Simulation summary

- Sr2SnS3 [Immm], electrons: r²SCAN + spin-orbit coupling max. power factor/τ (Seebeck magnitude ≥ 100 μV/K, T = 300 K) 27 ×10¹⁰ W/(m K² s)
- K5Te3 [I4/m], conduction-band electrons: r²SCAN + spin-orbit coupling (remark: The undoped crystal's own electrons and holes change the coefficient by 10 μV/K or more up to 10¹⁸ per cm³ at 300 K, up to 10¹⁹ at 600 K and up to 10²⁰ at 900 K, and the second set's often at heavier doping and lower temperature too. Those values hang on the gap, and on giving electrons and holes the same relaxation time. r2SCAN usually makes a gap too narrow. HSE06 gives these bands a gap of 0.75 eV) maximum power factor divided by relaxation time at 300 K 26 ×10¹⁰ W/(m K² s), maximum power factor divided by relaxation time at 600 K 36 ×10¹⁰ W/(m K² s), maximum power factor divided by relaxation time at 900 K 41 ×10¹⁰ W/(m K² s)